Calculated properties

HSE06-D3(BJ)//r²SCAN+rVV10 predicts that the reaction O-H* + Ge(OEt)4 → O-Ge(OEt)3* + EtOH (first ligand exchange) on (101) face of α-cristobalite (SiO2) bearing 4.9 single silanols (≡Si–OH) per square nanometre (1.63 nm² supercell) has a calculated thin-slab E_g including surface states prior to reaction of 7.75 eV, a slab HOMO energy vs. vacuum before reaction of -9.20 eV, a vacuum-referenced LUMO level of the slab prior to the reaction of -1.45 eV, a calculated band gap of the thin slab at the transition state (surface states included) of 6.51 eV, a calculated energy gap of the reacted thin slab including surface states once any gaseous product has left of 6.96 eV and an E_HOMO − E_vac of the slab after the reaction step with any gaseous product removed of -7.93 eV.